Simulation summary

compound, space group, case, functional, remark, log₁₀ D (D in m²/s) at 100 °C, log₁₀ D (D in m²/s) at 400 °C, log₁₀ D (D in m²/s) at 800 °C, activation energy for diffusion from the Arrhenius slope at 400 °C [eV], log₁₀[D₀/(m² s⁻¹)] at 400 °C
NiSi (nickel monosilicide), "Pnma, #62", "N_i migration, along the [100] axis of maximum diffusivity", r2SCAN+rVV10 + harmonic transition-state theory on rescaled r2SCAN geometries and vibrations, "not checked against measurements; one hop wasn't confirmed by a DFT saddle, so a barrier may be higher; reaching this path from the most stable site may cost more", -18.6, -13.3, -10.9, 0.88, -6.8